Compound & Space group & Method & Remark & Formation enthalpy [eV/atom] \\
\hline
AuAsO4 & C2/c, no. 15 & OFR2 & doubtful: it includes the strain energy of another functional's geometry & -0.72 \\